CsMnOSe (P4/nmm) by r²SCAN (remark: not the ground state) => net magnetization 1.00 μB/atom